DFT results

TASK on r2SCAN+rVV10 geometries gives an orthorhombic (Pca2_1) Hf0.5Zr0.5O2(111) ferroelectric capacitor with Re(0001) electrodes at zero bias (6 cation planes thick, ordered alloy, hcp Re strained to fit the film, abrupt single-domain model, polarization counted from cubic fluorite) (remark: not checked against measurements) an out-of-plane electric field in the film (negative if it opposes the polarization) of 1.0 MV/cm. r2SCAN+rVV10 predicts that the reaction O-AlMe2* + O3 → O-AlMe(OOOMe)* (oxidant's insertion; following O-H* + AlMe3 → O-AlMe2* + CH4; the grafted Al is bonded to one O and one OH of the surface) on hydroxylated α-cristobalite SiO2(101) with 4.9 single silanols per nm² (1.63 nm² cell) (remark: not checked against measurements; a barrierless path may exist; a lower path may exist; one determinant describes ozone poorly) has a transition-state energy (relative to the separated reactants) of -0.86 eV and a reverse barrier of 2.39 eV. r2SCAN+rVV10 gives a free-standing HfO2 slab (parent phase: polar orthorhombic Pca21, orientation: (101), cation layers: 8) (polar axis c, at -1.5% biaxial strain, bare) (remark: not checked against measurements; it may have no barrier to the lower form; only metastable) a mean cation Bader charge in cation layer 7 (counted from the polarization's positive face) of 2.64 e and a mean cation Bader charge in cation layer 8 (counted from the polarization's positive face) of 2.59 e. PBE0-D3(BJ)/SMD//B3LYP-D4 predicts that HF2⁻ attack in aqueous solution that breaks the Si–Si bond of SiH-Si below the dimer of a nine-atom Si(100) cluster passivated with hydrogen (3 further explicit waters, etchant at 1 mol/L, associative path) (remark: this method missed its lab check) has a Gibbs energy of the reactant complex relative to the separated reactants (25 °C) of 29.9 kJ/mol, a Gibbs energy of the first transition state relative to the separated reactants (Si-F forms and 2 H transfers, 25 °C) of 74.2 kJ/mol, a Gibbs energy of the intermediate relative to the separated reactants (adduct, 25 °C) of 66.9 kJ/mol, a Gibbs energy of the second transition state relative to the separated reactants (Si-Si breaks and H transfer, 25 °C) of 113.0 kJ/mol and a Gibbs energy of the product complex relative to the separated reactants (25 °C) of -15.9 kJ/mol.